Simulation summary

Crystal	Space group	Case	Theory	Remark	Result
Cu	Fm-3m	randomly distributed N interstitials, 2.9 for every 100 atomic sites of the perfect crystal	PBEsol	-	crystallographic density Dx 9.13 g cm⁻³; (V − V_perfect)/V_perfect at equal number of lattice sites (uncertainty ≥ 0.5 pp) 2.8 %
polar orthorhombic ZrO2 whose cation sites are 6.25% Gd and 3.12% Ce, with 1.56% of the O sites vacant to compensate	-	zero stress, one Zr29Gd2CeO63 special quasirandom structure (SQS)	r2SCAN+rVV10	-	volumetric mass density 6.170 g cm⁻³; effective infrared-active mode frequency 290 1/cm
Ni2Al3	P-3m1	randomly placed interstitial O atoms, 6.0 per 100 lattice sites, begun on the site that a DFT search chose	PBEsol	the interstitials may not be on their most stable site; many interstitials left their starting site; not fully relaxed	crystallographic density Dx 4.85 g cm⁻³; (V − V_perfect)/V_perfect at equal number of lattice sites (uncertainty ≥ 0.5 pp) 3.1 %
wurtzite Al0.75Sc0.25N with 8.33% Hf on the cation sublattice and 8.33% C on the anion sublattice	-	zero stress, one Al32Sc12Hf4C4N44 special quasirandom structure (SQS)	r2SCAN+rVV10	-	volumetric mass density 4.141 g cm⁻³; effective polar phonon frequency normal to the c axis 610 1/cm; effective polar optical phonon frequency parallel to the c axis 454 1/cm